Q: What does r²SCAN give for Ba3SnTi2O9 (P4/mmm) (remark: doubtful: it includes the strain energy of another functional's geometry)?
A: The energy of formation is -3.1 eV/atom.

Task: estimate the GGA-PBE result for TiCrC (P3m1).
Answer: energy of formation -0.4 eV/atom